| Compound | Case | Method | Calculated band gap [eV] |
|---|---|---|---|
| tetragonal strontium carbide | -1% [110] uniaxial strain | PBE0@PBE | 3.63 |